Ca2RhAg in Fm-3m / r2SCAN meta-GGA / bare conduction-electron plasma energy Ep 3.50 eV / lowest bulk plasmon energy 4.71 eV / spectral width of the transmission window above the plasmon 0.00 eV / Q_LSP (−ε′/ε″) at 633 nm 0.62 / solar-weighted absorptance of an optically thick sample 31 % / T_lum (film thickness 10 nm) 34 %
uranium trisilicide in Pm-3m / r2SCAN meta-GGA / bare conduction-electron plasma energy Ep 5.52 eV / lowest bulk plasmon energy 18.15 eV / Q_LSP (−ε′/ε″) at 633 nm 0.08 / solar-weighted absorptance of an optically thick sample 36 % / T_lum (film thickness 10 nm) 17 % / mean interband ε″ (800–2500 nm) 40
Zn8Ga in I4/mmm / r2SCAN meta-GGA / bare conduction-electron plasma energy Ep 10.76 eV / smallest principal value of unscreened ħω_p 10.69 eV / lowest bulk plasmon energy 12.45 eV / Q_LSP (−ε′/ε″) at 633 nm 6.2 / solar-weighted absorptance of an optically thick sample 8 % / T_lum (film thickness 10 nm) 23 %
Y2Pt4AlSn3 in P-4m2 / r2SCAN meta-GGA / bare conduction-electron plasma energy Ep 4.74 eV / smallest principal value of unscreened ħω_p 3.81 eV / lowest bulk plasmon energy 14.37 eV / Q_LSP (−ε′/ε″) at 633 nm 0.28 / solar-weighted absorptance of an optically thick sample 42 % / T_lum (film thickness 10 nm) 43 %
Ca2Rh3IrGa4 in P-4m2 / r2SCAN meta-GGA / bare conduction-electron plasma energy Ep 3.69 eV / smallest principal value of unscreened ħω_p 2.61 eV / lowest bulk plasmon energy 13.25 eV / Q_LSP (−ε′/ε″) at 633 nm 0.41 / solar-weighted absorptance of an optically thick sample 37 % / T_lum (film thickness 10 nm) 27 %
MnPt6Zn in P4/mmm / r2SCAN meta-GGA / bare conduction-electron plasma energy Ep 5.76 eV / Q_LSP (−ε′/ε″) at 633 nm 0.21 / solar-weighted absorptance of an optically thick sample 32 % / T_lum (film thickness 10 nm) 17 % / width of the hyperbolic frequency range 0.00 eV / mean interband ε″ (800–2500 nm) 44
Hf3Ru2Pt in P4/mmm / r2SCAN meta-GGA / bare conduction-electron plasma energy Ep 5.10 eV / smallest principal value of unscreened ħω_p 4.68 eV / lowest bulk plasmon energy 12.69 eV / Q_LSP (−ε′/ε″) at 633 nm 0.09 / solar-weighted absorptance of an optically thick sample 43 % / T_lum (film thickness 10 nm) 32 %
Ba4BiAs2 in I-42d / r²SCAN+rVV10 / bare conduction-electron plasma energy Ep 1.47 eV / smallest principal value of unscreened ħω_p 1.40 eV / lowest bulk plasmon energy 10.19 eV / solar-weighted absorptance of an optically thick sample 71 % / T_lum (film thickness 10 nm) 46 % / width of the hyperbolic frequency range 0.00 eV